Computed values

chalcopyrite cadmium germanium phosphide (I-42d), light: lamp, lifetime: 1, gap: HSE06, bands: semilocal by a photovoltaic cell's simulation (drift-diffusion, with HSE06's gap and AMSET on r²SCAN's bands) → η_cell under lamp irradiation 28.2 %, PV cell open circuit voltage under lamp irradiation 0.79 V, short-circuit current density J_sc normalized to lamp irradiance 462 mA/W, FF (lamp illumination) 78 %
PdPS (Pbcn) by a photovoltaic cell's simulation (drift-diffusion, with HSE06's gap and AMSET on r²SCAN's bands) → η_cell under lamp irradiation 13.1 %, FF (lamp illumination) 76 %, short-circuit current density J_sc normalized to lamp irradiance 237 mA/W, PV cell open circuit voltage under lamp irradiation 0.72 V
TaOI₂Br (C2/m), light: lamp, lifetime: 1, gap: G0W0, bands: semilocal by a photovoltaic cell's simulation (drift-diffusion, with G0W0's gap and AMSET on r²SCAN's bands) → η_cell under lamp irradiation 1.8 %, PV cell open circuit voltage under lamp irradiation 1.25 V, short-circuit current density J_sc normalized to lamp irradiance 19 mA/W, FF (lamp illumination) 76 %
In₁₂P₁₀S₃ (Cc) by a photovoltaic cell's simulation (drift-diffusion, with HSE06's gap and AMSET on r²SCAN's bands) → η_cell under lamp irradiation 23.0 %, FF (lamp illumination) 75 %, short-circuit current density J_sc normalized to lamp irradiance 453 mA/W, PV cell open circuit voltage under lamp irradiation 0.67 V
ordered Cd₀.₅Zn₀.₅Se (P-4m2), light: lamp, lifetime: 1, gap: HSE06, bands: semilocal, shift: 0.09 by a photovoltaic cell's simulation (drift-diffusion from r²SCAN and HSE06, with an input set by hand) (remark: with an input set by hand) → η_cell under lamp irradiation 31.1 %, PV cell open circuit voltage under lamp irradiation 0.90 V, short-circuit current density J_sc normalized to lamp irradiance 439 mA/W, FF (lamp illumination) 79 %
Li₂HgSnSe₄ (Pmn2₁), light: lamp, lifetime: 1, gap: HSE06, bands: semilocal by a photovoltaic cell's simulation (drift-diffusion, with HSE06's gap and AMSET on r²SCAN's bands) → η_cell under lamp irradiation 26.0 %, PV cell open circuit voltage under lamp irradiation 0.88 V, short-circuit current density J_sc normalized to lamp irradiance 388 mA/W, FF (lamp illumination) 76 %
LiCd₂InTe₄ (I-42m) by a photovoltaic cell's simulation (drift-diffusion, with HSE06's gap and AMSET on r²SCAN's bands) → η_cell under lamp irradiation 28.5 %, FF (lamp illumination) 78 %, short-circuit current density J_sc normalized to lamp irradiance 444 mA/W, PV cell open circuit voltage under lamp irradiation 0.82 V
Cu₂CdGeSe₂S₂ (C2) by a photovoltaic cell's simulation (drift-diffusion, with HSE06's gap and AMSET on r²SCAN's bands) → η_cell under lamp irradiation 11.1 %, FF (lamp illumination) 65 %, short-circuit current density J_sc normalized to lamp irradiance 455 mA/W, PV cell open circuit voltage under lamp irradiation 0.38 V
ordered GaAs₀.₆P₀.₄ (Cmc2₁) by a photovoltaic cell's simulation (drift-diffusion, with HSE06's gap and AMSET on r²SCAN's bands) → η_cell under lamp irradiation 22.2 %, FF (lamp illumination) 75 %, short-circuit current density J_sc normalized to lamp irradiance 452 mA/W, PV cell open circuit voltage under lamp irradiation 0.66 V
Hg2Cd3SeS4 (I-4m2) by a photovoltaic cell's simulation (drift-diffusion, with HSE06's gap and AMSET on r²SCAN's bands) → η_cell under lamp irradiation 4.5 %, FF (lamp illumination) 52 %, short-circuit current density J_sc normalized to lamp irradiance 400 mA/W, PV cell open circuit voltage under lamp irradiation 0.21 V